- BaAg2SnSe3Te (P1), under biaxial strain of -3% in the (001) plane: r²SCAN onset of strong absorption (10 per μm) 2.031 eV, reflectance at 589 nm 29.64 %, refractive index at 589 nm 3.299, extinction coefficient at 589 nm 0.524, refractive index at 193 nm 1.731, extinction coefficient at 193 nm 1.957
- La6IrO12 (R-3): revPBE0 (remark: doubtful: the run may have ended in a false, metastable or unconverged electronic or spin state) onset of strong absorption (10 per μm) 2.843 eV, reflectance at 589 nm 16.17 %, refractive index at 589 nm 2.345, extinction coefficient at 589 nm 0.000, refractive index at 193 nm 2.637, extinction coefficient at 193 nm 0.543